Within mTASK, Mg2ZnHg3Se3Te3 in Cm is found to have a conduction-band effective mass of 0.12 mₑ.